Zn$_2$CoO$_4$ (P4$_1$22) by r2SCAN+U shifted to the HSE06 gap => computed onset above band gap 0.18 eV, onset of direct absorption at 10 per μm 2.68 eV, direct absorption at 589 nm 0.00 per μm, efficiency of an ideal solar cell 0.5 μm thick by direct absorption 13.1 %
Bi$_4$SiTe$_7$ (P$\bar{3}$m1) by r2SCAN+rVV10 shifted to the HSE06 gap => computed onset above band gap 0.11 eV, onset of direct absorption at 10 per μm 1.20 eV, direct absorption at 589 nm 97 per μm, efficiency of an ideal solar cell 0.5 μm thick by direct absorption 27.5 %
BaSr$_2$Cr$_2$O$_8$ (C2) by r2SCAN+U shifted to the HSE06 gap => computed onset above band gap 0.03 eV, onset of direct absorption at 10 per μm 2.43 eV, direct absorption at 589 nm 0.00 per μm, efficiency of an ideal solar cell 0.5 μm thick by direct absorption 11.0 %
Rb3Bi2Br3Cl6 (P321) by r2SCAN shifted to the HSE06 gap+SOC => computed onset above band gap 0.17 eV, onset of direct absorption at 10 per μm 2.93 eV, direct absorption at 589 nm 0.00 per μm, efficiency of an ideal solar cell 0.5 μm thick by direct absorption 7.7 %
Ba$_3$Po$_2$Se (P$\bar{3}$m1) by r2SCAN shifted to the HSE06 gap+SOC => computed onset above band gap 0.57 eV, onset of direct absorption at 10 per μm 2.60 eV, direct absorption at 589 nm 4.5 per μm, efficiency of an ideal solar cell 0.5 μm thick by direct absorption 14.9 %
CsAgNiCl$_6$ (P312) by r2SCAN+U+rVV10 shifted to the HSE06 gap => computed onset above band gap 0.20 eV, onset of direct absorption at 10 per μm 1.92 eV, direct absorption at 589 nm 23 per μm, efficiency of an ideal solar cell 0.5 μm thick by direct absorption 22.7 %
Ca$_2$NAt (R$\bar{3}$m) by r2SCAN shifted to the HSE06 gap+SOC => computed onset above band gap 1.07 eV, onset of direct absorption at 10 per μm 3.31 eV, direct absorption at 589 nm 0.66 per μm, efficiency of an ideal solar cell 0.5 μm thick by direct absorption 14.6 %
ZrSnBr6 (C2/m) by r2SCAN+rVV10 shifted to the HSE06 gap => computed onset above band gap 0.03 eV, onset of direct absorption at 10 per μm 2.66 eV, direct absorption at 589 nm 0.00 per μm, efficiency of an ideal solar cell 0.5 μm thick by direct absorption 10.9 %
PaNbMoO$_6$ (P$\bar{3}$1c) by r2SCAN+U shifted to the HSE06 gap => computed onset above band gap 0.00 eV, onset of direct absorption at 10 per μm 1.58 eV, direct absorption at 589 nm 12 per μm, efficiency of an ideal solar cell 0.5 μm thick by direct absorption 32.9 %
Sr$_2$Cu$_2$NpS$_5$ (C2/m) by r2SCAN shifted to the HSE06 gap => computed onset above band gap 0.33 eV, onset of direct absorption at 10 per μm 2.14 eV, direct absorption at 589 nm 7.0 per μm, efficiency of an ideal solar cell 0.5 μm thick by direct absorption 19.1 %
Ba$_2$InAsTe$_5$ (Cmc2$_1$) by r2SCAN+rVV10 shifted to the HSE06 gap => computed onset above band gap 0.34 eV, onset of direct absorption at 10 per μm 1.90 eV, direct absorption at 589 nm 26 per μm, efficiency of an ideal solar cell 0.5 μm thick by direct absorption 22.4 %
CsRu(PO$_4$)$_2$ (P$\bar{3}$) by r2SCAN shifted to the HSE06 gap => computed onset above band gap 0.13 eV, onset of direct absorption at 10 per μm 2.46 eV, direct absorption at 589 nm 0.00 per μm, efficiency of an ideal solar cell 0.5 μm thick by direct absorption 17.4 %